Computed values

Compound	Symmetry	Functional	Interband part of Im ε(ω) at a photon energy of 3 eV	Interband part of Im ε(ω) at a photon energy of 5 eV
VWMo6	Cmmm	DFT-r2SCAN	23	21